Simulation summary

RbEuAs2O7 (P1) | r2SCAN meta-GGA (remark: the magnetic order is undecided) | site magnetic moment (max.) 5.92 μB | μ_0M_s 0.35 T | energy of the lowest non-ferromagnetic order relative to the ferromagnetic state 0.0 meV per magnetic atom
LiNiSbO4 (Imma) | r2SCAN+U | site magnetic moment (max.) 1.69 μB | μ_0M_s 0.00 T | energy of the lowest non-ferromagnetic order relative to the ferromagnetic state -5 meV per magnetic atom